First-principles data

At the DFT-r2SCAN level, Ti3MoIr2 (Cmmm, orthorhombic) shows a cell volume per atom of 15 Å³ per atom.